compound & symmetry & theory & volume [Å³ per atom] \\
\hline
Se3Sr4 & C2/m, No. 12 & DFT-r2SCAN & 34.9 \\
Br2Mg2Se & C2/m, No. 12 & rVV10 & 24.7 \\
NbSiY & I4/mmm, No. 139 & DFT-PBEsol & 20.0 \\
Cl2Cs2F4Pt & I4/mmm, No. 139 & DFT-HSE06 & 24.4 \\
GeHfO8SiSn & Imm2, No. 44 & DFT-PBEsol & 10.5 \\
CdMg3S3Se3Zn2 & Cm, No. 8 & DFT-r2SCAN & 23.6 \\
WRu6Al5 & Cmmm & r2SCAN+SOC & 13.5 \\
TiAl7O12 & P1 & SevenNet-0 (machine-learned potential) & 8.8 \\